harmonic transition-state theory on r2SCAN+rVV10//rev-vdW-DF2 gives surface decomposition of SiCl2I2* to SiCl2I* + I* on the Si termination of Mo3Si(110) (remark: the same calculation in rev-vdW-DF2 missed its lab check on barriers; the barrier may be too low, as DFT didn't follow the whole path; the saddle is mainly another motion than the bond's breaking) a log10 of the forward rate constant in s⁻¹ (200 °C) of 10.1, a log10 of the forward rate constant in s⁻¹ (300 °C) of 10.5, a log10 of the forward rate constant in s⁻¹ (400 °C) of 10.9, a log10 of the backward rate constant in s⁻¹ (300 °C, per site at unit coverages) of 6.3 and a log10 of the reaction probability per collision from the gas (300 °C) of 0.0.
harmonic transition-state theory on RPBE//rev-vdW-DF2 gives cleavage of fluorine from surface-bound SiFI, with SiI and F both staying adsorbed, on tetragonal MoSi2(112) terminated by silicon (remark: the surface itself rearranges; no saddle was found on the path) a log10 of the forward rate constant in s⁻¹ (200 °C) of 4.5, a log10 of the forward rate constant in s⁻¹ (300 °C) of 6.1, a log10 of the forward rate constant in s⁻¹ (400 °C) of 7.3 and a log10 of the backward rate constant in s⁻¹ (300 °C, per site at unit coverages) of 2.4.
r2SCAN+rVV10 gives a 2-atom W cluster on bare GaN(10-10) (remark: this method missed its lab check; reactions weren't searched for, so a lower one may exist) an energy of a form that breaks surface bonds, relative to the lowest intact form of -0.24 eV.
rev-vdW-DF2//r2SCAN+rVV10 predicts that the etch step (*Ge)2(*GeF)SiF + HF(g) → (*Ge)(*GeF)SiF2 + *GeH (HF breaking the Si-Ge back bond) on F/Si0.5Ge0.5(100)-(2×1) at a coverage of one F on each dimer atom (central Si with r(Si–F) = 1.59 Å and r(Si–Ge) = 2.38, 2.38, 2.46 Å before reaction, scissile bond 2.38 Å, A_cell = 1.22 nm²) (remark: not checked against measurements; one random arrangement of the alloy) has an adsorption energy before reaction (negative if bound) of -0.51 eV and a reaction energy (from the separated reactants to the product) of -0.65 eV.
HSE gives Cu on Zr's site in monoclinic ZrO2 [P21/c] (charge +1, spin 1, about C1 symmetry, nucleus: O with 3 Zr at 2.08 to 2.19 Å and 1 O at 2.30 Å, 4.96 Å from the atom with the most spin) (remark: a lower, rearranged state exists) an isotropic ¹⁷O hyperfine coupling a of -23.0 MHz, an axial ¹⁷O hyperfine coupling b (A∥ = a + 2b) of -19.3 MHz, a quadrupole coupling eQVzz/h of ¹⁷O of -3.18 MHz, a field-gradient asymmetry η of 0.30, a net spin on the atom (in its Voronoi cell) of 0.230 electrons and a net s spin on the atom (in its PAW sphere) of 0.007 electrons.
rev-vdW-DF2 gives an ordered monolayer of the thiol C12H23F3S (R-SH → RS* + ½ H2, R = 12,12,12-trifluorododecyl) on bare Cu(111) (remark: this kind of calculation missed its lab check; without the metal adatoms that real thiolates bind) a packing density with the lowest energy per molecule (out of 3.04, 3.64 and 4.55) of 3.04 molecules/nm².
r²SCAN gives L12 Al3Sc [Pm-3m] (remark: not checked against measurements) a product ρλ of resistivity and mean free path (constant mean free path) of 13.2 ×10⁻¹⁶ Ω m².
r2SCAN+rVV10 predicts that a single Pd adatom on monolayer h-BN (no reaction with the surface) (remark: this method missed its lab check) has a binding energy against the free atom (positive if bound) of 1.29 eV.
GGA-PBEsol gives wurtzite GaN with Zn on 8.33% of the cation sites and Hf on 8.33% of the cation sites ((0001) film at -2% biaxial strain, one quasi-random Ga40Zn4Hf4N48 cell, single domain) (remark: not checked against measurements) a piezoelectric constant e33 of 0.75 C/m², a piezoelectric constant e31 of -0.65 C/m², a piezoelectric constant e15 of -0.39 C/m² and a piezoelectric constant e31,f of a clamped film of -0.88 C/m².
r²SCAN predicts that amorphous InGaZnO4 (quenching rate = 3 K/ps) with one O atom replaced by N (in the 0 charge state, where nitrogen bonds to zinc at 1.92 Å and to indium atoms at 2.10 and 2.20 Å) (remark: a learned potential made the glass) has a Bader charge of that N of -1.09 e.
GGA-PBEsol gives the band of the twist of NH2 bonded to two Si (mixed with the Mo-N stretch of N bonded to Mo and Si; the higher in wavenumber of 2 such; one mode per cell) at the reacting site after the step N-MoF5* + NH3 → N-MoF4(NH2)* + HF (earlier: MoF6 binds at N-H and loses F as HF; one surface proton had also moved) on β-Si3N4(0001) with 6.0 NH2 and 6.0 NH per nm² (1.5 nm² cell) (remark: not checked against measurements; the product may have lower forms; rough, from few k-points) an infrared intensity (per cell, summed over both in-plane directions) of 210 km/mol.
rev-vdW-DF2 gives Li adatom on freestanding monolayer 1T-PtSe2 (remark: not checked against measurements) a formation energy when neutral (from bcc Li) of -0.52 eV.
r²SCAN predicts that a Si dangling bond (backed by three Si) near the interface of Al2O3 on Si(001) (0.5 Å into the Si from interface 2, the lower (001) face of Si against Al2O3, total charge 0, reaction: Si• + H2 → Si-H + H) (remark: one path at one site in one model; the released atom ends up bonded, not free; only H's modes are counted; the same calculation in HSE06 missed its lab check) has a zero-point correction to the forward barrier (with hydrogen) of -0.148 eV, a zero-point correction to the forward barrier (with deuterium) of -0.105 eV, a zero-point correction to the reverse barrier (with hydrogen) of -0.175 eV, a zero-point correction to the reverse barrier (with deuterium) of -0.124 eV, a zero-point correction to the reaction energy (with hydrogen) of 0.027 eV and a zero-point correction to the reaction energy (with deuterium) of 0.019 eV.
LAK on r2SCAN geometries gives InAs (F-43m) with Cd replacing 3.7% of the In atoms (6.6×10²⁰ cm⁻³) (neutral dopants in a periodic supercell, lattice constants fixed at the undoped r2SCAN+rVV10 values, without SOC) (remark: the same calculation in HSE06 missed its lab check) a computed change in the band gap (undoped host with as many holes in jellium) of 0.005 eV, a rise of the absorption edge (undoped host with as many holes in jellium) of 0.387 eV, an optical effective mass (undoped host with as many holes in jellium) of 0.497 m_e and a unscreened plasma energy (undoped host with as many holes in jellium) of 1.35 eV.
LAK on r2SCAN geometries gives a Zn atom (neighbours O at 1.89, 2.01, 2.07 and 2.14 Å; nearest metal Zn at 2.79 Å; 2.21 Å from the defect) at an O vacancy (charge +1; the missing O was bonded to 2 Ga and 1 Zn; nearest metals Ga at 1.7 Å, Ga at 1.7 Å, Zn at 2.2 Å, Zn at 2.7 Å and Zn at 3.6 Å) in amorphous GaZnO_x (Ga/Zn = 1/2) (remark: a learned potential made the glass; this form is never the stable one in HSE06) a net s spin on the atom (in its PAW sphere) of -0.002 electrons, a net p spin on the atom (in its PAW sphere) of 0.002 electrons and a net d spin on the atom (in its PAW sphere) of 0.008 electrons.
HSE06 on r2SCAN geometries gives an O atom (bonded to 4 In; 2.51 Å from the defect) at interstitial H (charge +1; as a hydroxyl; nearest metals In at 2.6 Å, In at 2.7 Å, In at 2.8 Å, In at 2.9 Å and In at 3.0 Å) in amorphous In-Ga oxide (In:Ga = 3:1) (remark: such values missed their lab check; a learned potential made the glass; includes a lasting rearrangement of the glass) a quadrupole coupling C_Q of ¹⁷O of 2.52 MHz.